First-principles data

Q: What does DFT-r2SCAN give for K₃Ag₃Sb₂ (R3̄m, No. 166)?
A: The formation energy is -0.4 eV/atom.

Task: estimate the MACE-MPA-0 (machine-learned potential) result for Hf₃CuAl₃Si₂ (P6̄2m, No. 189).
Answer: formation energy -0.6 eV/atom

Q: What does DFT-PBEsol give for Pt5Zn (C2/m)?
A: The formation energy is -0.2 eV/atom.

Task: estimate the MS1 result for La₂W₄SiGe₃C₂ (I4mm, No. 107).
Answer: formation energy -0.3 eV/atom

Task: estimate the DFT-HSE06 result for InB₃N₃As (P3m1, No. 156) (remark: doubtful: it relaxed to a cell whose proportions differ from the given one's by over 8%).
Answer: formation energy 0.0 eV/atom

Q: What does DFT (LDA) give for Ti₄CoAg (P4/mmm, No. 123)?
A: The formation energy is -0.2 eV/atom.

Q: What does rVV10 give for Ga₄SnGe₃Se₄ (Cm, No. 8)?
A: The formation energy is -0.3 eV/atom.

Q: What does rVV10 give for LiH₃O₂ (C2/m, No. 12)?
A: The formation energy is -1.4 eV/atom.
In the lab, it shows a formation enthalpy of -188.77 kcal/mol (single crystal, 298 K).

Q: What does DFT-HSE06 give for ordered TiIn₀.₂Al₀.₈ (P4/mmm, No. 123) (remark: doubtful: it includes the strain energy of another functional's geometry)?
A: The formation energy is -0.4 eV/atom.

Q: What does DFT-PBEsol give for CdAlSbTe (R3m, No. 160)?
A: The formation energy is -0.2 eV/atom.

Q: What does optB88-vdW give for Sn4GeTe5 (R-3m)?
A: The formation energy is -0.3 eV/atom.

Task: estimate the DFT-PBEsol result for Mg₂YSbO₆ (R3̄, No. 148).
Answer: formation energy -2.6 eV/atom

Q: What does DFT-PBEsol give for chalcopyrite CuGaTe₂?
A: The formation energy is -0.2 eV/atom.
Experimentally, it has a formation enthalpy of -168.2 kJ/mol.

Q: What does DFT (LDA) give for CsMgCuSe₂ (Cmme, No. 67)?
A: The formation energy is -0.9 eV/atom.

Task: estimate the DFT-HSE06 result for NbSi₃CGe₃ (R3m, No. 160).
Answer: formation energy 0.2 eV/atom

Task: estimate the DFT-r2SCAN result for Sr₄ZnIn (P4/mmm, No. 123).
Answer: formation energy -0.3 eV/atom